Computed values

bare β-Ga2O3(010), Cl atom (in Cl4Ta; bonded to Ta, and to Ga of the surface; Cl-Ta 2.71 Å, Cl-surface Ga 2.26 Å) of reacted TaCl5 (split into Cl4Ta (on Ga and O) and Cl (on Ga)), coverage 0.73 per nm² / PBEsol ΔSCF on r2SCAN+rVV10 geometries (remark: its lab check passed, but had no case like this; the surface is metastable, as it has a lower form; other products may be lower) / core-level Cl 2p3/2 binding energy (from the vacuum level of the adsorbate-free surface, calibrated to one measured line): 204.92 eV
entrance-channel complex of the gas-phase RhCl(CO)<sub>2</sub> + SiF<sub>4</sub> → RhF(CO)<sub>2</sub> + SiClF<sub>3</sub> exchange reaction, singlet state / r2SCAN-D4//ωB97X-D3(BJ) (remark: not checked against measurements) / enthalpy at 298 K relative to the separated reactants: -39.0 kJ/mol
alpha-Al2O3 [R-3c], Tc on Al's site, charge -1, spin 1/2, about C3 symmetry, nucleus: Tc with 6 O at 2.07 to 2.10 Å, part of the defect and with the most spin / DD-PBE0 on HSE06 geometries (remark: not checked against measurements) / quadrupole coupling eQVzz/h of ⁹⁹Tc: -47.8 MHz
the reaction CH3CH2OH* → CH3CH2O* + H* on Mo(110) precovered with 2.3 (Cp) per nm², 1.75 nm² cell / harmonic transition-state theory on optB88-vdW//rev-vdW-DF2 (remark: the same calculation in rev-vdW-DF2 missed its lab check on clean surfaces' barriers; any barrier to entering the layer is left out) / log10 of the reaction probability per collision from the gas (300 °C, if the layer doesn't block it): 0.0
gallium zinc oxide (amorphous, 1 Ga per 5 Zn), O atom (bonded to 1 Ga and 3 Zn; 2.79 Å from the defect) at an O vacancy holding two H (charge +2; as one H on metal and a hydroxyl; the missing O was bonded to 4 Zn; nearest metals Zn at 1.9 Å, Zn at 1.9 Å, Zn at 2.3 Å, Zn at 2.9 Å and Zn at 3.1 Å) / r²SCAN (remark: such values missed their lab check; a learned potential made the glass) / quadrupole coupling C_Q of ¹⁷O: 4.52 MHz / field-gradient asymmetry η: 0.41
As<sub>2</sub>Se<sub>3</sub> in the amorphous state, reaction Se-Se + H2O → Se-OH + H-Se of one molecule with one Se-Se bond, at one 2.36 Å bond picked for a low product, with the attacked Se bonded to 1 Se and 1 As, and the leaving Se to 1 Se and 1 As at an angle of 108° to the bond / PBE0-D3(BJ) on r2SCAN+rVV10 geometries (remark: a learned potential made the glass; the highest of 2 saddles; a higher saddle may lie on the way) / calculated gap of the cell at Γ (at the transition state): 2.20 eV
aqueous HF/H<sub>3</sub>O⁺ etching of the Si-N bond of SiF<sub>2</sub>-NH within the SiF<sub>2</sub>NH(SiH<sub>2</sub>NH)<sub>3</sub> ring (cluster representing silicon nitride), associative route in 1 M pre-associated etchant with 3 extra explicit solvent waters / r2SCAN-D4/SMD//B3LYP-D4 (remark: this method missed its lab check; the change with temperature is unreliable; another path, with a much lower barrier, may be taken instead; ωB97M-V's Si-N barriers are far below those from measured etch rates) / log10 of the Eyring rate per bond in s⁻¹ (80 °C, 1 mol/L of preassociated etchant): 6.4
orthorhombic hafnium oxide [Pca2<sub>1</sub>, #29], Hf-site Y neighboring H in an interstitial position, charge -1, spin 1/2, about C1 symmetry, nucleus: Hf with 7 O at 2.01 to 2.27 Å and 1 H at 2.18 Å, 2.18 Å from the atom with the most spin / HSE06 (remark: this charge is never the stable one; the electron may be partly the host's own; the isotropic part lacks core polarization) / principal ¹⁷⁷Hf hyperfine value (smallest in size): 13.6 MHz / principal ¹⁷⁷Hf hyperfine value (middle in size): 14.2 MHz / principal ¹⁷⁷Hf hyperfine value (largest in size): 37.8 MHz
near-interface O vacancy complexed with 2 F atoms at Si<sub>4</sub>O<sub>5</sub>N<sub>2</sub>/Si(001), 0.6 Å deep in Si, measured from interface 2 / HSE06 (remark: one site in one model; this method missed its lab check) / isotropic Si-29 hyperfine coupling of the atom with the most spin (charge state +1): -173.0 MHz
wurtzite AlN [P63mc], interstitial H next to interstitial N, charge +1, C1 symmetry / RPBE at r2SCAN's lattice / bond length H-N (at the defect): 1.041 Å / distance H···N (to the nearest acceptor that the defect's H faces): 2.038 Å
short-circuited IrAl(001)/wz-Zn<sub>0.67</sub>Mg<sub>0.33</sub>O(0001)/IrAl(001) heterostructure with each electrode terminated by its Al plane, 8 cation layers, ordered alloy with the minority cation in zigzag chains, CsCl-structure IrAl electrodes strained to the film's in-plane lattice, single domain / RPBE on r2SCAN+rVV10 geometries (remark: the same calculation in HSE06 missed its lab check; the electrode is strained by up to 6.2%; an interface reacted; a band edge is near the Fermi level in r2SCAN+rVV10, so carriers may spill into the film) / electron barrier (interface that the polarization points away from): -0.85 eV / electron barrier (interface that the polarization points toward): -0.27 eV / hole barrier (interface that the polarization points away from): 2.67 eV / hole barrier (interface that the polarization points toward): 2.08 eV
Ir atom dissolved interstitially in amorphous ZrO<sub>2</sub>, in charge state +1, mean value across supercells / r²SCAN (remark: a learned potential made the glass) / Bader charge of Ir (at the start of migration): 0.54 e / net spin moment (at the start of migration): 0.0 μB / distance from Ir to its nearest atom (at the start of migration): 1.99 Å / strain energy of the glass (at the start of migration): 2.39 eV
the reaction Ni(EtCp)2(g) + 5 CH3CH2OH(g) → Ni(s) + 5 CH3CHO(g) + 7 C2H4(g) / ωB97M(2) with measured sublimation enthalpies (remark: the same calculation in ωB97M-V missed its lab check) / reaction enthalpy at 298 K: 6.21 eV
step IrF<sub>6</sub>* + B* → IrF<sub>5</sub>* + BF* on Ir(111) with a preadsorbed B coverage of 21.3 nm⁻², supercell area of 1.03 nm² / optB88-vdW//rev-vdW-DF2 (remark: the same calculation in rev-vdW-DF2 missed its lab check on clean surfaces' barriers; the surface itself rearranges; the search may have missed a lower arrangement of the layer; the clean surface's value is doubtful; the barrier may be too low, as DFT didn't follow the whole path; only an estimate, as no saddle converged; it binds differently on the clean surface) / energy of the transition state less that on the clean surface, both relative to the gas: -1.37 eV
SiHCl<sub>3</sub>* dissociation to SiHCl<sub>2</sub>* and Cl* on the Co/Si-terminated CoSi(100) surface at a preadsorbed CH<sub>2</sub>CHCH<sub>2</sub> coverage of 3.4 nm⁻², supercell area of 1.17 nm² / RPBE//rev-vdW-DF2 (remark: the barrier may be too high, as the path starts above the reactants' lowest state; the layer rearranges into a higher form than its reference, and a lower one may exist; the barrier may be too low, as DFT didn't follow the whole path) / energy of the transition state relative to the gas-phase reactant: 1.84 eV / energy of the transition state less that on the clean surface, both relative to the gas: 1.72 eV
CuBr surface with (110) orientation, reaction Cu(CO)2* + Br* → Cu vacancy + CuBr(CO)2(g) at a top Cu atom (originally bonded to 3 Br), 1.78 nm² supercell / HSE06-D3(BJ)//r2SCAN+rVV10 (remark: not checked against measurements; a state may be metastable; the whole slab distorted, so it may not be the real surface) / desorption energy of the etch product: 1.73 eV
a regular In atom (as a self-trapping site) near the interface of amorphous HfO2 on amorphous In3GaZn2O8, 6.2 Å into the amorphous In3GaZn2O8 from interface 2, at a site bonded to 4 O, Fermi level at the VBM of amorphous In3GaZn2O8 / HISS (remark: one site in one model; not checked against measurements) / formation energy from the neutral site as built (charge 0): 0.00 eV
4H-SiC [P63mc], Ga on Si's site next to interstitial H, 4H polytype, charge 0, on the Si site with 4 C at 1.89 to 1.90 Å, atom: Ga with 1 H at 1.70 Å and 4 C at 1.92 to 2.45 Å, part of the defect / HSE06 ΔSCF on r2SCAN geometries (remark: such values missed their lab check, which had only other elements) / core-level Ga 2p binding-energy shift (relative to Ga on Si's site at charge -1): 1.33 eV
gallium zinc oxide (amorphous, 5 Ga per 1 Zn), O atom (bonded to 2 Ga; 2.68 Å from the defect) at an O vacancy holding one H (charge +1; as H on metal; the missing O was bonded to 3 Ga; nearest metals Ga at 1.6 Å, Ga at 2.0 Å, Ga at 3.0 Å, Ga at 3.1 Å and Zn at 3.3 Å) / HSE06 on r2SCAN geometries (remark: such values missed their lab check; a learned potential made the glass; includes a lasting rearrangement of the glass) / quadrupole coupling C_Q of ¹⁷O: -5.40 MHz
P-doped CdTe (F-43m, 2.3×10²⁰ cm⁻³, 1.56% of Te sites substituted), neutral dopants in a periodic supercell, lattice constants fixed at the undoped r2SCAN+rVV10 values, without SOC / LAK on r2SCAN geometries (remark: the same calculation in HSE06 missed its lab check) / calculated change in the band gap on doping (between the host-like band edges): -0.022 eV
a free-standing (110) film of 4 cation layers cut from rutile (P42/mnm) TiO2, 2×1 cell, with 1 × (O replaced by 2 Cl) on each face per 38 Å² cell / LDA on r2SCAN+rVV10 geometries (remark: not checked against measurements) / surface energy (mean of both faces, relative to the crystal and free HCl and H2O at 0 K): 0.38 J/m² / energy change from the bare film (per O replaced by 2 Cl, taking up HCl and giving off H2O, negative if favorable): -0.941 eV / magnitude of the difference between its faces' vacuum levels: 0.00 eV
single F atom on free-standing monolayer 1H-WSe<sub>2</sub> with two Se vacancies, one per face, as close together as possible, landing-site geometry / RPBE-D3(0) on r2SCAN+rVV10 geometries / net spin moment: 1 μB
orthorhombic dicobalt silicide [Pnma, #62], random distribution of interstitial oxygen, c = 12.0/100 per lattice site, FM starting guess / GGA-PBEsol / typical distance from O to the nearest O: 3.68 Å / typical distance from O to the nearest Si: 1.81 Å / typical distance from O to the nearest Co: 2.02 Å / typical distance from Si to the nearest Si: 3.00 Å / typical distance from Si to the nearest Co: 2.23 Å / typical distance from Co to the nearest Co: 2.46 Å
Si–C bond cleavage by aqueous OH⁻ in the low-k organosilicate cluster model Si(OH)<sub>3</sub>-CH<sub>3</sub>, associative pathway, 2 additional explicit waters, etchant concentration 1 mol/L / DLPNO-CCSD(T)/CBS//B3LYP-D4 plus ωB97M-V/SMD solvation (remark: this method missed its lab check; B3LYP-D4 and ωB97M-V disagree, so the saddle may be misplaced) / Gibbs energy barrier at 25 °C (largest rise from the reactants or any minimum reached first): 123.3 kJ/mol / log10 of the Eyring rate per bond in s⁻¹ (25 °C, 1 mol/L of etchant): -8.8
tetragonal rutile tin dioxide, Sn-site Al neighboring Sn-site Nb, charge +1, spin 1/2, about Cs symmetry, nucleus: Nb with 6 O at 1.89 to 2.08 Å, part of the defect, 4.69 Å from the atom with the most spin / HSE06 (remark: transition-metal guests' couplings missed their lab check) / principal ⁹³Nb hyperfine value (smallest in size): 0.01 MHz / principal ⁹³Nb hyperfine value (middle in size): -0.45 MHz / principal ⁹³Nb hyperfine value (largest in size): -0.53 MHz / core-polarization part of the isotropic ⁹³Nb hyperfine coupling: 0.02 MHz
V_N near the interfaces of SiO<sub>2</sub> on polar-terminated Al<sub>0.25</sub>Ga<sub>0.75</sub>N, 5.8 Å inside Al<sub>0.25</sub>Ga<sub>0.75</sub>N from its N-polar (000-1) interface with SiO<sub>2</sub> (interface 2), bonded to 2 Al and 2 Ga / r²SCAN (remark: one site in one model; a metastable level in HSE06; includes a wider rearrangement of the stack; the same calculation in HSE06 missed its lab check) / transition level above valence band of Al0.25Ga0.75N (+2/+1): 0.22 eV
hexagonal beryllium [P6<sub>3</sub>/mmc, #194], stretched along [10-10], otherwise unconstrained / r²SCAN / transverse strain (along [-12-10], at 15% tensile strain): -0.1 % / transverse strain (along [-12-10], at 17.5% tensile strain): -0.2 % / transverse strain (along [-12-10], at 20% tensile strain): -0.5 % / transverse strain (along [-12-10], at 22.5% tensile strain): -0.8 % / transverse strain (along [-12-10], at 25% tensile strain): -1.1 % / transverse strain (along [-12-10], at 27.5% tensile strain): -1.4 %
rock-salt lead selenide, Pb-site K / DD-RSH-CAM + a hydrogenic model with r2SCAN's band mass (remark: spin-orbit coupling matters here, and is left out; this method missed its lab check) / transition level above valence band (0/-1): 0.00 eV / transition level below conduction band (0/-1): 0.54 eV
oxygen interstitial (O_i) in a-In-Ga-Zn-O with In:Ga:Zn = 3:1:2 / HSE06 (relaxed in HSE06) (remark: a learned potential made the glass; not checked against measurements; it may sooner change its charge at most sites; a lower hop is often missed) / standard deviation over sites of the lowest single-hop barrier (charge 0, the O-O bond passes to another pair of O): 0.23 eV
bare Ge(100), with buckled dimers (p(2×2)), Cl atom (in Cl3Si; bonded to Si; one of 3 alike) of the adsorbed product of the step SiCl3* → SiCl2* + Cl* (earlier: Si2Cl6 dissociates at its bond to SiCl3; SiCl3 = trichlorosilyl), coverage 0.78 per nm² / r2SCAN on r2SCAN+rVV10 geometries (remark: the product may have lower forms) / Bader charge of Cl (ground state): -0.75 e / Bader charge of Cl (with the core hole, counting its charge): -0.02 e / adsorbate's gain of Bader electrons with the core hole (which overstates the charge transfer): 0.32 / range of the initial-state Cl 2p3/2 shifts over the like atoms (highest less lowest): 0.15 eV
α-cristobalite SiO2(101) with 4.9 single silanols per nm², reaction In-O-H* + SiH3(NiPr2) → In-O-SiH3* + HNiPr2 (next cycle's ligand exchange; following O-H* + InMe3 → O-InMe2* + CH4 and then O-InMe2* + H2O → O-InMe(OH)* + CH4 and then O-InMe(OH)* + H2O → O-In(OH)2* + CH4; the grafted In is bonded to one O and one OH of the surface), 1.63 nm² cell / r2SCAN+rVV10 (remark: the starting surface has a lower form) / lower bound on the transition state's imaginary frequency: 632 cm-1
Hf at the coincidence interface of Mo(110) with O-terminated α-quartz SiO2(0001), one solute atom per 1.19 nm², matched at 17:6 surface cells, rotated by 4.7°, SiO2 strained by -0.9% and -4.3% / GGA-PBEsol (remark: not checked against measurements; an idealized interface, with no sites tried inside the SiO2; the partner has distorted) / segregation energy from a substitutional site in bulk Mo (negative if bound) (most stable site): -1.54 eV